DFT results

At the ωB97M-V/SMD//B3LYP-D4 level, the aqueous cleavage of the Si-O bond of SiF3-OAl(OH)3⁻ (a cluster model of a silicate of Al) by HF2⁻ (3 further explicit waters, etchant at 1 mol/L, associative path) (remark: this method missed its lab check; continuum solvation is poor at so high a charge; includes the metal's uptake of water; the metal may hold too few waters; forms with a further bridge, which can be much lower, were left out) shows a Gibbs energy of the third intermediate relative to the separated reactants (adduct, 25 °C) of 2.7 kJ/mol, a Gibbs energy of the fourth transition state relative to the separated reactants (Si-O breaks, 25 °C) of 27.0 kJ/mol and a Gibbs energy of the product complex relative to the separated reactants (25 °C) of -21.3 kJ/mol.